Relaxed structures from a DFT study of Er on Mg's site in MgZnSe2 (P-4m2)

They can include metastable forms and reference structures, such as a clean host or a free molecule. Learned potentials proposed many of the starting structures, and made any amorphous part.

A periodic cell (ErMg11Se24Zn12, charge +1), relaxed in r2SCAN+rVV10 with forces of up to 0.19 eV/Å left:
48
Lattice="-4.0806 -8.1612 -5.8158 4.0806 -8.1612 5.8158 -8.1612 4.0806 5.8158" pbc="T T T"
Zn -6.18 -6.105 -2.855
Se -2.042 -12.258 -1.517
Se -6.117 -8.163 -1.53
Se -2.039 -8.161 -1.53
Se -6.106 -4.061 -1.524
Se -2.037 -4.065 -1.511
Mg -4.077 -8.151 -0.005
Er -12.229 -4.084 0.009
Mg -8.102 -4.075 0.026
Mg -4.079 -4.088 0.009
Se -4.065 -10.194 1.502
Se -0.018 -10.187 1.518
Se -8.153 -6.126 1.521
Se -4.083 -6.123 1.522
Se -0.02 -6.136 1.521
Se -8.156 -2.029 1.525
Se -4.083 -2.042 1.52
Se 0.004 -14.165 1.615
Se 0.001 -2.162 1.619
Zn -6.1 -10.136 2.843
Zn -2.049 -10.193 2.904
Zn -6.11 -6.117 2.904
Zn -2.056 -6.12 2.903
Zn -6.116 -2.049 2.906
Zn -10.131 -6.134 2.956
Zn -2.109 -2.066 2.965
Zn -10.132 -2.026 2.961
Se -6.003 -12.244 4.196
Se 1.938 -8.162 4.202
Se -6.123 -8.159 4.283
Se -2.063 -8.159 4.274
Se -6.125 -4.082 4.28
Se -2.054 -4.101 4.303
Se -6.112 -0.005 4.283
Mg -4.086 -8.16 5.806
Mg -0.064 -8.172 5.816
Mg -8.157 -8.106 5.793
Mg -8.155 -4.08 5.804
Mg -4.097 -4.085 5.809
Mg -0.012 -4.074 5.81
Mg -8.149 -0.057 5.794
Mg -4.075 -0.001 5.811
Se -4.086 -6.122 7.335
Se 0.016 -6.126 7.317
Se -4.079 -2.042 7.332
Zn -6.138 -6.18 8.662
Zn -2.028 -6.187 8.66
Zn -6.133 -1.983 8.657

A periodic cell (ErMg11Se24Zn12, charge -1), relaxed in r2SCAN+rVV10 with forces of up to 0.20 eV/Å left:
48
Lattice="-4.0806 -8.1612 -5.8158 4.0806 -8.1612 5.8158 -8.1612 4.0806 5.8158" pbc="T T T"
Zn -6.249 -7.257 -3.739
Se -6.164 -4.148 -1.591
Se -2.005 -12.279 -1.458
Se -2.003 -8.121 -1.501
Se -2.05 -4.009 -1.46
Se -6.122 -8.154 -1.395
Mg -4.208 -4.037 -0.05
Mg -4.097 -12.179 0.038
Mg -8.178 -8.095 0.029
Mg -4.051 -8.101 0.03
Mg -8.113 -4.018 -0.048
Er -0.278 -0.005 0.211
Se -0.102 -10.199 1.499
Se -4.053 -10.131 1.55
Se -4.035 -6.051 1.535
Se -0.027 -6.118 1.52
Se -8.129 -6.048 1.545
Se -8.087 -2.003 1.538
Se -4.105 -2.034 1.526
Se 0.181 -14.096 1.661
Se 0.114 -2.236 1.694
Zn 1.945 -10.284 2.784
Zn -6.097 -10.132 2.892
Zn -6.067 -6.055 2.896
Zn -6.081 -2.006 2.924
Zn -2.066 -1.923 2.908
Zn -10.06 -6.129 3.028
Zn -2.035 -6.096 2.974
Zn -10.051 -1.953 2.965
Zn -2.066 -10.233 3.051
Se 1.911 -8.186 4.055
Se -6.185 -12.14 4.337
Se -6.063 -8.092 4.275
Se -1.955 -8.13 4.335
Se -6.098 -4.038 4.323
Se -2.028 -4.024 4.285
Se -6.129 0.054 4.305
Mg -8.08 -8.147 5.82
Mg -4.013 -8.139 5.808
Mg -8.138 -4.08 5.84
Mg -4.042 -4.042 5.824
Mg -8.155 -0.037 5.81
Mg 0.135 -8.053 5.923
Se -4.15 -6.102 7.318
Se -4.078 -1.991 7.345
Se -0.214 -5.986 7.39
Zn -6.137 -1.977 8.662
Zn -2.171 -6.025 8.768

A periodic cell (ErMg11Se24Zn12, charge -3), relaxed in r2SCAN+rVV10 with forces of up to 0.17 eV/Å left:
48
Lattice="-4.0806 -8.1612 -5.8158 4.0806 -8.1612 5.8158 -8.1612 4.0806 5.8158" pbc="T T T"
Zn -6.253 -6.09 -2.701
Se -2.091 -12.097 -1.618
Se -1.993 -4.187 -1.601
Se -6.087 -8.21 -1.445
Se -1.99 -8.145 -1.356
Se -6.169 -4.025 -1.398
Mg -3.986 -4.084 -0.089
Mg -3.944 -12.184 0.05
Mg -0.051 -4.132 -0.037
Mg -4.017 -8.261 0.11
Mg -8.121 -8.171 0.076
Mg -8.283 -4.063 0.125
Se 0.038 -10.296 1.473
Se -7.989 -6.149 1.55
Se -3.992 -6.085 1.492
Se 0.05 -6.129 1.548
Se -4.026 -2.081 1.545
Se -0.139 -2.122 1.509
Se -7.976 -1.935 1.506
Se -4.117 -10.237 1.625
Se -0.153 -14.01 1.815
Zn -10.192 -5.198 2.178
Zn -10.171 -2.775 2.292
Zn -2.031 -10.262 2.809
Zn 2.026 -10.337 2.918
Zn -1.978 -6.118 2.897
Zn -5.964 -6.009 2.933
Zn 2.074 -6.038 3.044
Zn -2.053 -2.104 3.006
Zn -6.029 -2.002 2.953
Zn -7.276 -10.138 3.832
Se -5.898 -12.408 4.076
Se -1.944 -8.181 4.247
Se 2.035 -8.24 4.226
Se -5.998 -7.96 4.298
Se -6.06 -4.011 4.33
Se -1.997 -4.136 4.377
Se -6.07 -0.014 4.357
Mg -8.187 -8.317 5.641
Mg -3.991 -8.124 5.748
Mg 0.066 -8.228 5.794
Er -7.917 -11.983 5.866
Mg -8.104 -4.118 5.876
Mg -4.037 -4.099 5.882
Se -4.05 -6.158 7.349
Se 0.062 -6.193 7.298
Se -4.14 -2.055 7.314
Zn -1.982 -6.27 8.65

A periodic cell (ErMg11Se24Zn12, charge -2, atomic moments summing to 0.5 μB), relaxed in r2SCAN+rVV10 with forces of up to 0.18 eV/Å left:
48
Lattice="-4.0806 -8.1612 -5.8158 4.0806 -8.1612 5.8158 -8.1612 4.0806 5.8158" pbc="T T T"
Zn -6.223 -7.244 -3.766
Zn -1.89 -10.212 -2.676
Se -6.168 -4.128 -1.584
Se -2.004 -8.087 -1.466
Se -2.012 -12.339 -1.434
Se -6.13 -8.129 -1.401
Se -2.048 -3.985 -1.438
Mg -4.101 -12.178 0.031
Mg 0.008 -8.152 0.047
Mg -8.181 -8.09 0.032
Mg -4.058 -8.093 0.027
Mg -0.007 -4.07 0.033
Mg -8.115 -4.028 -0.029
Mg -4.206 -4.031 -0.047
Er -0.347 -0.014 0.113
Se -0.109 -10.226 1.476
Se -0.018 -6.099 1.528
Se -4.049 -6.048 1.546
Se -8.098 -2.001 1.538
Se -4.129 -2.032 1.533
Se -4.066 -10.127 1.552
Se -8.138 -6.055 1.559
Se 0.211 -14.17 1.662
Se 0.158 -2.173 1.696
Zn 1.942 -10.318 2.778
Zn -2.041 -1.866 2.849
Zn -6.111 -10.135 2.9
Zn -6.082 -6.062 2.91
Zn -6.102 -2.008 2.938
Zn -2.06 -10.219 3.037
Zn -2.029 -6.078 2.969
Zn -10.05 -1.946 3.026
Se 1.844 -8.243 4.014
Se -6.184 -12.143 4.346
Se -6.09 -8.1 4.294
Se -1.961 -8.118 4.334
Se -6.114 -4.041 4.339
Se -2.025 -3.989 4.261
Se -6.147 0.053 4.323
Mg -8.113 -8.214 5.848
Mg -4.023 -8.148 5.799
Mg -4.035 -4.041 5.806
Mg 0.138 -8.049 5.931
Se -4.148 -6.105 7.298
Se -4.077 -1.998 7.331
Se -0.228 -5.979 7.394
Zn -6.121 -2.017 8.709
Zn -2.183 -6.029 8.78

A periodic cell (ErMg11Se24Zn12, atomic moments summing to 0.5 μB), relaxed in r2SCAN+rVV10 with forces of up to 0.20 eV/Å left:
48
Lattice="-4.0806 -8.1612 -5.8158 4.0806 -8.1612 5.8158 -8.1612 4.0806 5.8158" pbc="T T T"
Zn -6.162 -6.109 -2.874
Se -2.041 -12.277 -1.524
Se -6.114 -8.162 -1.528
Se -2.034 -8.163 -1.532
Se -6.128 -4.064 -1.523
Se -2.041 -4.05 -1.509
Mg -4.069 -8.156 -0.014
Mg -8.147 -4.074 0.008
Mg -4.088 -4.084 -0.003
Er -0.064 0.004 0.03
Se -4.07 -10.201 1.49
Se -0.042 -10.202 1.49
Se -8.152 -6.124 1.502
Se -4.088 -6.123 1.507
Se -0.037 -6.13 1.493
Se -8.154 -2.031 1.509
Se -4.083 -2.038 1.508
Se 0.028 -14.166 1.624
Se 0.022 -2.155 1.623
Zn -6.114 -10.15 2.833
Zn -2.055 -10.198 2.894
Zn -6.117 -6.119 2.893
Zn -2.059 -6.122 2.89
Zn -2.094 -2.057 2.94
Zn -6.118 -2.049 2.893
Zn -10.118 -6.14 2.964
Zn -10.121 -2.019 2.969
Se 1.92 -8.172 4.149
Se -6.063 -12.243 4.204
Se -6.13 -8.162 4.273
Se -2.057 -8.161 4.268
Se -6.127 -4.084 4.276
Se -2.05 -4.1 4.29
Se -6.121 -0.004 4.277
Mg -4.088 -8.166 5.788
Mg -0.038 -8.169 5.797
Mg -8.165 -8.134 5.785
Mg -8.161 -4.085 5.798
Mg -4.093 -4.091 5.796
Mg -0.006 -4.082 5.799
Mg -8.158 -0.033 5.789
Mg -4.08 0.001 5.795
Se -4.087 -6.132 7.308
Se 0.023 -6.13 7.308
Se -4.086 -2.043 7.303
Zn -6.148 -6.188 8.633
Zn -2.033 -6.177 8.648
Zn -6.143 -1.99 8.639

A periodic cell (ErMg11Se24Zn12, charge -1), relaxed in r2SCAN+rVV10 with forces of up to 0.14 eV/Å left:
48
Lattice="-4.0806 -8.1612 -5.8158 4.0806 -8.1612 5.8158 -8.1612 4.0806 5.8158" pbc="T T T"
Zn -6.148 -6.867 -3.49
Se -6.155 -4.23 -1.624
Se -2.009 -12.304 -1.461
Se -2.017 -8.164 -1.474
Se -2.026 -4.054 -1.462
Se -6.131 -8.158 -1.326
Mg -4.189 -4.144 -0.066
Mg 0.026 -8.176 0.047
Mg -8.094 -4.102 -0.045
Mg -8.186 -8.162 0.058
Mg -4.068 -8.173 0.067
Er -0.207 -0.01 0.208
Se -4.049 -10.229 1.546
Se -0.062 -10.211 1.532
Se -0.023 -6.152 1.55
Se -4.014 -6.122 1.548
Se -8.133 -2.071 1.532
Se -4.196 -2.134 1.482
Se 0.174 -14.08 1.628
Se -8.117 -6.105 1.565
Se 0.16 -2.245 1.654
Zn -2.081 -1.147 2.242
Zn -6.098 -10.198 2.876
Zn -6.044 -6.11 2.892
Zn -6.119 -2.085 2.937
Zn -2.066 -10.291 3.035
Zn -10.056 -6.155 3.027
Zn -10.058 -2.019 3.01
Zn -2.036 -6.086 3.051
Se 1.92 -8.198 4.133
Se -2.046 -3.991 4.202
Se -6.145 -12.233 4.308
Se -6.065 -8.16 4.272
Se -1.995 -8.194 4.318
Se -6.111 -4.107 4.337
Se -6.12 -0.023 4.297
Mg -4.028 -8.188 5.818
Mg -8.092 -8.102 5.787
Mg -3.985 -4.102 5.766
Mg -0.095 -4.056 5.754
Mg -8.137 -0.074 5.832
Mg 0.05 -8.171 5.913
Se -4.115 -6.14 7.328
Se -0.153 -6.054 7.311
Se -4.08 -2.075 7.348
Zn -6.168 -6.209 8.638
Zn -2.105 -6.13 8.746
Zn -6.126 -2.014 8.668

A periodic cell (ErMg11Se24Zn12, charge -1), relaxed in r2SCAN+rVV10:
48
Lattice="-4.0806 -8.1612 -5.8158 4.0806 -8.1612 5.8158 -8.1612 4.0806 5.8158" pbc="T T T"
Zn -2.036 -6.087 -2.855
Zn -6.228 -6.076 -2.797
Se -2.008 -12.153 -1.6
Se -6.143 -8.18 -1.52
Se -2.085 -4.044 -1.481
Se -1.998 -8.077 -1.44
Se -6.229 -4.049 -1.423
Mg -3.964 -12.253 -0.059
Mg -8.15 -8.128 0.049
Mg -4.069 -8.13 -0.026
Mg -4.141 -4.078 0.042
Mg -8.361 -4.131 0.129
Mg -0.059 -4.121 0.052
Er -11.977 -4.083 0.186
Se -4.012 -10.185 1.464
Se 0.014 -10.218 1.54
Se -7.898 -6.186 1.591
Se 0.09 -6.154 1.566
Se -3.968 -6.12 1.553
Se -8.133 -2.015 1.593
Se -4.168 -2.036 1.571
Se -0.084 -14.087 1.655
Se -0.183 -2.198 1.651
Zn -10.074 -4.956 2.057
Zn -6.07 -10.11 2.778
Zn -2.025 -10.238 2.925
Zn 2.038 -10.212 2.922
Zn -1.94 -6.124 2.922
Zn -5.952 -6.148 2.981
Zn 2.101 -6.045 3.014
Zn -2.175 -2.117 2.972
Zn -6.149 -2.004 2.999
Se -6.026 -12.214 4.035
Se -6.057 -8.213 4.34
Se -1.984 -8.184 4.295
Se 2.107 -8.179 4.296
Se -6.082 -4.081 4.341
Se -2.039 -4.135 4.375
Se -6.143 0.058 4.366
Mg -8.211 -8.114 5.737
Mg -4.011 -8.21 5.83
Mg 0.059 -8.202 5.812
Mg -8.131 -4.093 5.852
Mg -4.067 -4.098 5.875
Se -4.101 -6.168 7.339
Se 0.016 -6.148 7.303
Se -4.076 -2.035 7.333
Zn -2.032 -6.182 8.643

A periodic cell (ErMg11Se24Zn12, charge -1), relaxed in r2SCAN+rVV10 with forces of up to 0.18 eV/Å left:
48
Lattice="-4.0806 -8.1612 -5.8158 4.0806 -8.1612 5.8158 -8.1612 4.0806 5.8158" pbc="T T T"
Zn -6.25 -6.071 -2.782
Se -2.039 -12.134 -1.599
Se -2.075 -4.237 -1.601
Se -6.117 -8.178 -1.501
Se -6.197 -4.055 -1.417
Se -1.993 -8.162 -1.327
Mg -0.077 -12.124 -0.075
Mg -0.104 -4.185 -0.063
Mg -3.976 -12.246 -0.029
Mg -8.149 -8.173 0.042
Mg -4.069 -8.138 0.038
Mg -4.038 -4.099 -0.031
Mg 0.049 -8.16 0.092
Mg -8.276 -4.076 0.149
Er -12.041 -4.056 0.199
Se -4.043 -10.203 1.522
Se -8.015 -1.97 1.544
Se -0.171 -14.036 1.612
Se 0.016 -10.197 1.59
Se -7.994 -6.18 1.557
Se -4.026 -6.102 1.572
Se 0.066 -6.125 1.585
Se -0.115 -2.255 1.601
Se -4.077 -2.069 1.552
Zn -10.156 -5.185 2.217
Zn -10.207 -2.732 2.373
Zn -6.083 -10.138 2.843
Zn -2.032 -10.232 2.947
Zn -1.976 -6.114 2.922
Zn 2.027 -10.328 3.013
Zn -6.022 -6.118 2.98
Zn 2.068 -6.043 3.036
Zn -2.109 -2.101 2.992
Zn -6.063 -2.027 2.98
Se -6.007 -12.251 4.117
Se -6.09 -8.184 4.339
Se -1.992 -8.16 4.298
Se 2.062 -8.193 4.292
Se -6.088 -4.075 4.35
Se -2.034 -4.117 4.377
Se -6.116 0.022 4.351
Mg -4.027 -8.151 5.819
Mg 0.034 -8.195 5.836
Mg -4.065 -4.092 5.885
Se -0.012 -6.139 7.329
Se -4.121 -6.142 7.366
Se -4.079 -2.046 7.375
Zn -2.058 -6.201 8.656

A periodic cell (ErMg11Se24Zn12, atomic moments summing to 0.5 μB), relaxed in r2SCAN+rVV10 with forces of up to 0.26 eV/Å left:
48
Lattice="-4.0806 -8.1612 -5.8158 4.0806 -8.1612 5.8158 -8.1612 4.0806 5.8158" pbc="T T T"
Zn -6.164 -6.175 -2.988
Se -2.013 -12.293 -1.485
Se -6.089 -8.153 -1.514
Se -2.004 -8.155 -1.51
Se -6.187 -4.113 -1.547
Se -2.034 -4.03 -1.468
Mg -4.094 -12.214 0.005
Mg -8.146 -8.143 -0.027
Mg -4.056 -8.149 0.011
Mg -8.221 -4.07 -0.013
Mg -4.143 -4.065 -0.021
Er -0.341 0.03 0.289
Se -4.079 -10.185 1.538
Se -0.07 -10.194 1.506
Se -8.127 -6.113 1.516
Se -4.049 -6.099 1.51
Se -0.019 -6.119 1.504
Se -8.123 -2.031 1.513
Se -4.076 -2.03 1.503
Se 0.118 -14.054 1.7
Se 0.1 -2.221 1.68
Zn -6.134 -10.178 2.887
Zn -6.076 -6.097 2.883
Zn -2.035 -6.126 2.922
Zn -6.089 -2.043 2.885
Zn -2.064 -2.011 2.896
Zn -2.064 -10.195 2.953
Zn -10.053 -6.153 3.007
Zn -10.043 -1.99 3.001
Se 1.918 -8.183 4.064
Se -6.264 -12.184 4.348
Se -1.979 -8.153 4.326
Se -6.094 -8.138 4.263
Se -6.106 -4.074 4.286
Se -2.035 -4.067 4.271
Se -6.107 0.016 4.264
Mg -4.052 -8.161 5.79
Mg -8.11 -8.11 5.793
Mg -8.127 -4.079 5.823
Mg -4.063 -4.084 5.798
Mg -8.124 -0.032 5.793
Mg 0.107 -8.095 5.87
Se -4.11 -6.13 7.308
Se -4.072 -2.025 7.301
Se -0.092 -6.053 7.373
Zn -6.167 -6.207 8.614
Zn -6.121 -1.992 8.633
Zn -2.117 -6.066 8.739

A periodic cell (ErMg23Se48Zn24, charge +1), relaxed in r2SCAN+rVV10:
96
Lattice="0 8.1612 11.6317 8.1612 -12.2419 0 8.1612 12.2419 0" pbc="T T T"
Mg 4.091 -4.087 0.001
Mg 8.161 -4.064 -0.001
Mg 12.233 -4.087 0.001
Mg 4.146 0.001 0.017
Mg 8.16 -0.001 0.001
Mg 12.174 -0.002 0.013
Er 8.161 12.244 0.012
Se 8.163 -6.094 1.535
Se 4.093 -2.045 1.524
Se 8.162 -2.034 1.526
Se 12.234 -2.044 1.526
Se 4.095 2.046 1.524
Se 8.163 2.032 1.522
Se 12.232 2.043 1.521
Se 4.083 6.119 1.525
Se 8.163 6.089 1.533
Se 12.242 6.119 1.525
Se 8.166 -10.085 1.608
Se 8.159 10.089 1.609
Zn 6.117 -6.117 2.902
Zn 10.207 -6.115 2.904
Zn 6.133 -2.04 2.915
Zn 10.191 -2.039 2.913
Zn 6.136 2.038 2.912
Zn 10.191 2.039 2.909
Zn 6.119 6.109 2.906
Zn 10.206 6.11 2.906
Zn 2.116 2.063 2.962
Zn 14.215 2.061 2.957
Zn 6.052 10.178 2.972
Zn 10.27 10.183 2.961
Se 6.12 -4.082 4.287
Se 10.204 -4.08 4.288
Se 2.04 0.002 4.295
Se 6.119 -0.001 4.288
Se 10.206 0.001 4.286
Se 14.285 0.003 4.295
Se 2.053 4.1 4.308
Se 6.126 4.074 4.287
Se 10.197 4.075 4.286
Se 14.273 4.098 4.306
Se 6.115 8.137 4.311
Se 10.207 8.143 4.305
Mg 8.16 -4.078 5.8
Mg 4.085 0.013 5.812
Mg 8.162 0.011 5.801
Mg 12.237 0.013 5.812
Mg 4.101 4.073 5.819
Mg 8.162 4.073 5.814
Mg 12.223 4.071 5.815
Mg 4.069 8.156 5.821
Mg 8.162 8.156 5.827
Mg 12.251 8.157 5.816
Mg 8.162 12.249 5.828
Mg 8.162 16.317 5.815
Se 8.162 -6.119 7.332
Se 8.163 -2.035 7.326
Se 4.083 2.04 7.345
Se 8.163 2.035 7.339
Se 12.243 2.04 7.344
Se 4.099 6.111 7.336
Se 8.164 6.11 7.338
Se 12.226 6.111 7.329
Se 4.097 10.211 7.324
Se 8.163 10.204 7.335
Se 12.228 10.21 7.322
Se 8.162 14.288 7.345
Zn 6.108 -1.97 8.666
Zn 10.216 -1.968 8.668
Zn 6.125 2.049 8.714
Zn 10.2 2.05 8.714
Zn 2.056 6.054 8.674
Zn 6.134 6.111 8.727
Zn 10.194 6.111 8.726
Zn 14.266 6.054 8.671
Zn 6.128 10.206 8.719
Zn 10.197 10.206 8.719
Zn 6.12 14.271 8.718
Zn 10.204 14.272 8.718
Se 2.142 8.166 10.029
Se 14.182 8.165 10.028
Se 6.117 0.009 10.106
Se 10.209 0.012 10.107
Se 2.046 4.069 10.11
Se 6.124 4.077 10.108
Se 10.2 4.077 10.108
Se 14.279 4.07 10.108
Se 6.141 8.161 10.092
Se 10.179 8.161 10.09
Se 6.124 12.238 10.103
Se 10.201 12.239 10.103
Mg 8.163 0.072 11.611
Mg 4.092 12.248 11.63
Mg 8.162 12.223 11.626
Mg 12.233 12.248 11.628
Mg 8.162 16.251 11.616

A periodic cell (ErMg23Se48Zn24, charge -1), relaxed in r2SCAN+rVV10:
96
Lattice="0 8.1612 11.6317 8.1612 -12.2419 0 8.1612 12.2419 0" pbc="T T T"
Mg 8.187 -8.102 0.001
Mg 4.053 -4.075 0.011
Mg 8.141 -4.063 0.01
Mg 12.212 4.108 0.018
Mg 12.392 0.036 0.099
Er 16.045 -0.011 0.161
Se 8.125 -6.081 1.536
Se 12.155 -2.107 1.522
Se 4.085 -2.021 1.522
Se 8.133 -2.021 1.524
Se 4.121 2.044 1.507
Se 8.096 2.021 1.513
Se 12.031 2.129 1.54
Se 4.07 6.102 1.521
Se 8.134 6.061 1.528
Se 12.239 6.151 1.543
Se 8.298 -10.031 1.598
Se 8.228 9.989 1.619
Zn 14.147 0.834 2.043
Zn 10.174 -6.131 2.891
Zn 10.158 -2.062 2.924
Zn 6.117 -2.033 2.916
Zn 6.111 2.042 2.927
Zn 2.137 2.1 2.932
Zn 10.089 2.069 2.938
Zn 6.097 6.115 2.93
Zn 10.191 6.1 2.899
Zn 6.066 10.275 2.87
Zn 6.101 -6.181 3.004
Zn 10.285 10.164 2.99
Se 14.251 4.001 4.197
Se 6.102 -4.058 4.3
Se 10.181 -4.099 4.306
Se 2.035 0.015 4.277
Se 6.109 0.003 4.305
Se 10.177 -0.004 4.291
Se 2.048 4.115 4.332
Se 6.097 4.075 4.315
Se 10.144 4.099 4.327
Se 10.205 8.12 4.335
Se 6.1 8.16 4.273
Se 6.097 12.19 4.398
Mg 12.284 4.068 5.713
Mg 16.217 4.075 5.715
Mg 8.136 -4.09 5.816
Mg 4.06 0.022 5.808
Mg 8.158 0.012 5.813
Mg 12.203 0 5.837
Mg 12.249 8.144 5.84
Mg 4.075 8.163 5.806
Mg 8.127 8.168 5.809
Mg 8.165 12.244 5.826
Mg 4.07 4.103 5.855
Mg 8.125 4.105 5.856
Se 8.156 -6.156 7.295
Se 8.166 -2.032 7.326
Se 12.228 2.066 7.319
Se 12.169 6.07 7.291
Se 8.174 10.195 7.35
Se 12.203 10.222 7.31
Se 8.149 14.308 7.316
Se 4.075 2.044 7.353
Se 8.138 2.043 7.352
Se 4.062 6.142 7.371
Se 8.137 6.147 7.369
Se 4.065 10.19 7.351
Zn 6.096 -1.983 8.642
Zn 14.235 6.024 8.581
Zn 10.196 -2.031 8.726
Zn 6.108 2.032 8.746
Zn 10.205 2.061 8.696
Zn 1.995 6.131 8.713
Zn 6.099 6.134 8.746
Zn 10.186 6.158 8.748
Zn 6.122 10.206 8.704
Zn 6.107 14.277 8.69
Zn 10.174 14.285 8.699
Zn 10.202 10.172 8.756
Se 14.17 8.12 9.851
Se 6.118 -0.011 10.125
Se 10.206 0.023 10.081
Se 2.029 4.082 10.09
Se 6.097 4.082 10.118
Se 10.165 4.086 10.092
Se 14.257 4.07 10.095
Se 1.992 8.166 10.114
Se 6.124 8.177 10.113
Se 6.118 12.247 10.084
Se 10.19 12.251 10.085
Se 10.276 8.159 10.158
Mg 12.2 4.051 11.615
Mg 4.066 8.174 11.614
Mg 8.189 8.162 11.612
Mg 4.08 12.241 11.612
Mg 8.158 12.204 11.614
Mg 8.147 16.216 11.597

A periodic cell (ErMg11Se24Zn12, charge -1), relaxed in r2SCAN+rVV10 with forces of up to 0.28 eV/Å left:
48
Lattice="-4.0806 -8.1612 -5.8158 4.0806 -8.1612 5.8158 -8.1612 4.0806 5.8158" pbc="T T T"
Zn -6.29 -5.993 -2.849
Se -2.093 -4.146 -1.621
Se -2.01 -12.217 -1.549
Se -1.985 -8.168 -1.469
Se -6.117 -8.112 -1.546
Se -6.259 -4.009 -1.432
Mg -0.109 -4.109 -0.128
Mg -4.067 -4.035 -0.088
Mg -4.039 -12.213 -0.016
Mg 0 -12.159 0.007
Mg -8.142 -8.092 -0.016
Mg -4.054 -8.086 -0.044
Er -11.994 -4.015 0.143
Mg -8.384 -3.976 0.103
Se -4.057 -10.141 1.467
Se -0.011 -10.144 1.546
Se -8.058 -6.109 1.535
Se -4.039 -6.061 1.502
Se 0.04 -6.08 1.489
Se -3.994 -2.016 1.5
Se -7.942 -1.905 1.541
Se -0.201 -14.055 1.638
Se 0.002 -2.217 1.616
Zn -10.113 -3.14 2.02
Zn -6.105 -10.112 2.802
Zn -2.057 -10.205 2.919
Zn -10.104 -6.06 2.905
Zn -6.043 -6.097 2.913
Zn -1.99 -6.085 2.859
Zn -5.992 -1.965 2.911
Zn 2.006 -10.258 2.98
Zn -2.046 -2.034 2.952
Se -6.04 -12.254 3.992
Se -2.008 -8.116 4.239
Se 2.074 -8.117 4.237
Se -6.103 -8.16 4.292
Se -2.018 -4.078 4.306
Se -6.073 -4.038 4.277
Se -6.11 0.071 4.308
Mg 0.032 -8.161 5.76
Mg -4.032 -8.143 5.788
Mg -8.107 -4.055 5.815
Mg -4.062 -4.054 5.81
Se -4.178 -6.099 7.284
Se -0.055 -6.127 7.268
Se -4.083 -1.986 7.286
Zn -2.119 -6.202 8.559
Zn -6.102 -1.983 8.694

A periodic cell (ErMg11Se24Zn12, charge +1), relaxed in HSE06 with forces of up to 0.20 eV/Å left:
48
Lattice="-4.0806 -8.1612 -5.8158 4.0806 -8.1612 5.8158 -8.1612 4.0806 5.8158" pbc="T T T"
Zn -6.177 -6.107 -2.857
Se -2.04 -12.261 -1.51
Se -6.118 -8.162 -1.523
Se -2.038 -8.162 -1.529
Se -6.106 -4.064 -1.516
Se -2.032 -4.063 -1.505
Mg -4.074 -8.149 -0.007
Er -12.236 -4.086 0.002
Mg -8.107 -4.075 0.025
Mg -4.074 -4.086 0.01
Se -4.069 -10.194 1.494
Se -0.014 -10.19 1.51
Se -8.157 -6.124 1.514
Se -4.085 -6.122 1.515
Se -0.017 -6.132 1.513
Se -8.158 -2.03 1.517
Se -4.082 -2.039 1.515
Se 0.006 -14.182 1.597
Se 0.002 -2.144 1.6
Zn -6.103 -10.14 2.848
Zn -2.05 -10.194 2.903
Zn -6.113 -6.115 2.903
Zn -2.056 -6.122 2.903
Zn -6.117 -2.048 2.906
Zn -10.135 -6.137 2.953
Zn -2.104 -2.062 2.96
Zn -10.135 -2.024 2.958
Se -6.019 -12.242 4.216
Se 1.957 -8.163 4.221
Se -6.128 -8.158 4.286
Se -2.067 -8.161 4.285
Se -6.125 -4.081 4.287
Se -2.056 -4.099 4.309
Se -6.113 -0.004 4.289
Mg -4.093 -8.159 5.806
Mg -0.055 -8.173 5.813
Mg -8.158 -8.113 5.793
Mg -8.156 -4.079 5.803
Mg -4.099 -4.086 5.812
Mg -0.01 -4.076 5.809
Mg -8.147 -0.049 5.795
Mg -4.077 0 5.811
Se -4.08 -6.124 7.332
Se 0.015 -6.13 7.311
Se -4.079 -2.042 7.326
Zn -6.133 -6.176 8.666
Zn -2.026 -6.181 8.669
Zn -6.132 -1.989 8.663

A periodic cell (ErMg11Se24Zn12, net moment 1 μB), relaxed in HSE06:
48
Lattice="-4.0806 -8.1612 -5.8158 4.0806 -8.1612 5.8158 -8.1612 4.0806 5.8158" pbc="T T T"
Zn -6.176 -6.192 -3.007
Se -2.016 -12.293 -1.484
Se -6.093 -8.153 -1.509
Se -2.012 -8.157 -1.502
Se -6.179 -4.123 -1.541
Se -2.031 -4.024 -1.472
Mg -4.096 -12.204 0.003
Mg -4.061 -8.15 0.017
Mg -8.149 -8.135 -0.024
Mg -8.219 -4.068 -0.026
Mg -4.137 -4.079 -0.023
Er -0.334 0.03 0.269
Se -4.079 -10.181 1.537
Se -0.068 -10.198 1.495
Se -8.129 -6.104 1.51
Se -4.045 -6.106 1.516
Se -0.024 -6.115 1.495
Se -8.128 -2.035 1.509
Se -4.088 -2.044 1.499
Se 0.113 -14.06 1.679
Se 0.09 -2.217 1.671
Zn -6.132 -10.191 2.896
Zn -6.079 -6.096 2.887
Zn -2.029 -6.131 2.943
Zn -6.097 -2.038 2.894
Zn -2.078 -2.009 2.897
Zn -2.06 -10.198 2.964
Zn -10.064 -6.15 3
Zn -10.055 -1.993 3
Se 1.939 -8.176 4.066
Se -1.953 -8.158 4.343
Se -6.082 -8.142 4.268
Se -6.113 -4.071 4.293
Se -2.041 -4.064 4.29
Se -6.107 0.023 4.273
Se -6.27 -12.19 4.36
Mg -4.034 -8.167 5.785
Mg -8.108 -8.111 5.781
Mg -8.133 -4.077 5.824
Mg -4.072 -4.08 5.803
Mg -8.124 -0.029 5.79
Mg 0.151 -8.097 5.896
Se -4.106 -6.132 7.294
Se -4.066 -2.018 7.293
Se -0.109 -6.041 7.365
Zn -6.161 -6.196 8.608
Zn -6.121 -1.988 8.624
Zn -2.127 -6.057 8.748
